Calculated properties

* TaNbO5 (Pmn21): DFT (PBEsol) longest distance from O to its first shell of neighbours 2.217 Å
* triclinic CdGeO7SiSn (P1), -2% (001) biaxial strain: DFT (PBE) longest distance from O to its first shell of neighbours 1.780 Å, strain normal to the (001) plane 2.279 %
* orthorhombic O5TiW (Amm2), +0.75% (100) biaxial strain: DFT (PBE) longest distance from O to its first shell of neighbours 2.033 Å, strain normal to the (100) plane -0.087 %
* orthorhombic BiHf2KO6 (Pmm2): DFT (PBEsol) longest distance from O to its first shell of neighbours 2.709 Å
* orthorhombic BaO6Ru2Sr (Imm2), uniaxial strain ε = -1.5% along [010]: DFT (PBEsol) longest distance from O to its first shell of neighbours 1.997 Å, mean transverse strain 0.418 %
* orthorhombic O2Si (Pna21), uniaxial strain ε = -0.8% along [001]: DFT (PBEsol) longest distance from O to its first shell of neighbours 1.620 Å, mean transverse strain 0.009 %
* HfZrO4 (Pc), at 16 GPa: r2SCAN meta-GGA longest distance from O to its first shell of neighbours 2.219 Å, change in volume -8.991 %
* orthorhombic HfO8Ti2V (Pmmm), uniaxial strain ε = +1% along [001]: DFT (PBE) longest distance from O to its first shell of neighbours 2.093 Å, mean transverse strain -0.130 %
* monoclinic GaInO3 (C2/m), -0.8% (001) biaxial strain: DFT (PBEsol) longest distance from O to its first shell of neighbours 1.871 Å, strain normal to the (001) plane 0.584 %
* Li2TaNbO6 (C2), -1% uniaxial strain along [001]: DFT (PBEsol) longest distance from O to its first shell of neighbours 2.073 Å, mean transverse strain -0.026 %
* orthorhombic O6Pt3Zn (Cmmm): r2SCAN meta-GGA longest distance from O to its first shell of neighbours 2.175 Å
* monoclinic LiO4V2 (P21/m), uniaxial strain ε = -3% along [001]: DFT (PBE) longest distance from O to its first shell of neighbours 2.134 Å
* monoclinic O4SiTi (P2), +1.5% (100) biaxial strain: DFT (PBEsol) longest distance from O to its first shell of neighbours 1.814 Å, strain normal to the (100) plane 0.091 %
* V6O13 (C2/m), -1% biaxial strain in the (001) plane: DFT (PBE) longest distance from O to its first shell of neighbours 2.078 Å, strain normal to the (001) plane 1.115 %
* monoclinic HfMoO5 (C2), pressure: 4 GPa: DFT (PBEsol) longest distance from O to its first shell of neighbours 2.153 Å, change in volume -3.449 %
* orthorhombic Ba2SiO4 (Pnma), at 6 GPa: DFT (PBEsol) longest distance from O to its first shell of neighbours 1.643 Å, change in volume -6.342 %
* orthorhombic O4TiW (Pnc2), uniaxial strain ε = -1.6% along [100]: DFT (PBEsol) longest distance from O to its first shell of neighbours 2.072 Å, mean transverse strain 0.484 %
* orthorhombic Fe2GaO4 (Imma), +0.5% (100) biaxial strain: DFT (PBEsol) longest distance from O to its first shell of neighbours 2.041 Å, strain normal to the (100) plane -0.552 %
* orthorhombic MoNbO5 (Amm2), pressure: 6 GPa: DFT (PBE) longest distance from O to its first shell of neighbours 2.077 Å, change in volume -3.098 %
* orthorhombic Hf2KO6Sc (Amm2), pressure: 10 GPa: r2SCAN meta-GGA longest distance from O to its first shell of neighbours 2.207 Å, change in volume -5.672 %
* monoclinic GeO4Si (Cc), -1% (100) biaxial strain: r2SCAN meta-GGA longest distance from O to its first shell of neighbours 1.744 Å
* LiGeTaO5 (C2/c), +1.2% uniaxial strain along [010]: DFT (PBEsol) longest distance from O to its first shell of neighbours 1.983 Å, mean transverse strain -0.222 %
* monoclinic HfO4Ti (Pc), uniaxial strain ε = -0.5% along [100]: DFT (PBE) longest distance from O to its first shell of neighbours 2.181 Å, mean transverse strain 0.153 %
* orthorhombic Nb2O5 (Pmmn), -1.2% (001) biaxial strain: DFT (PBE) longest distance from O to its first shell of neighbours 2.203 Å, strain normal to the (001) plane 0.898 %